{"compound": "ruthenium", "space_group": "#194", "system": "cleavage fracture on (101̄1) planes, split where the atomic layer spacing is 1.71 Å", "method": "r2SCAN", "traction (at a rigid opening of 1.05 Å) [GPa]": 34.0, "traction (at a rigid opening of 1.4 Å) [GPa]": 23.2, "traction (at a rigid opening of 1.9 Å) [GPa]": 12.3, "traction (at a rigid opening of 2.6 Å) [GPa]": 4.79, "traction (at a rigid opening of 3.6 Å) [GPa]": 1.16}
{"compound": "cobalt", "space_group": "#194", "system": "cleavage along a (0001) plane doped with In at Co sites, In areal density 4.78 nm⁻², i.e. 1 per 4 in-plane primitive cells, uncharged cell, interlayer spacing 1.98 Å at the cut", "method": "PBEsol", "traction (at a rigid opening of 2.2 Å) [GPa]": 4.71}
{"compound": "aluminum", "space_group": "#225", "system": "cleavage along a (111) plane doped with Be at Al sites, Be areal density 3.63 nm⁻², i.e. 1 per 4 in-plane primitive cells, uncharged cell, interlayer spacing 2.30 Å at the cut", "method": "r2SCAN", "traction (at a rigid opening of 0.25 Å) [GPa]": 11.9, "traction (at a rigid opening of 0.45 Å) [GPa]": 14.8, "traction (at a rigid opening of 0.51 Å) [GPa]": 14.9, "traction (at a rigid opening of 0.65 Å) [GPa]": 14.3, "traction (at a rigid opening of 0.9 Å) [GPa]": 11.6, "traction (at a rigid opening of 1.4 Å) [GPa]": 6.41}